First-principles data

| crystal | space group | method | result |
|---|---|---|---|
| V2Rh5Si | Pbam, #55 | r2SCAN | maximum on-site magnetic moment 1.10 μB; magnetic polarization J 0.00 T; absolute DOS spin polarization at E_F 0.00 %; energy of the lowest non-ferromagnetic order relative to the ferromagnetic state -7.7 meV per magnetic atom |
| tetragonal calcium titanium trioxide perovskite | - | the RPA on formation and cohesion (on r²SCAN's orbitals) | E_coh (RPA) 6.06 eV atom⁻¹ |
| V3CP | Cmcm, #63 | PBEsol | cell volume per atom 11.0 Å³ per atom |
| Hg3BeS4 | I-42m, #121 | r2SCAN | modulus of elasticity in shear 22 GPa; Young modulus 60 GPa |
| cubic CsClO4 | F-43m | diffusion Monte Carlo on cohesion (with LDA's fixed nodes, against r²SCAN) | cohesive energy correction ΔE_coh from diffusion quantum Monte Carlo -0.14 eV atom⁻¹ |
| Cu3GeTe4 | I-42m, #121 | r²SCAN+rVV10 | ρ 6.23 g/cc; cohesive energy per atom 3.43 eV atom⁻¹; density of states at the Fermi level 0.41 per eV per atom |
| NaAsTe2 | C2/c, #15 | DD-r²SCANH with spin-orbit coupling | DD-r²SCANH E_g(min. direct) − E_g(fundamental) 0.13 eV |
| VCoB3 | Cmcm, #63 | r2SCAN | modulus of elasticity in shear 223 GPa; Young modulus 539 GPa |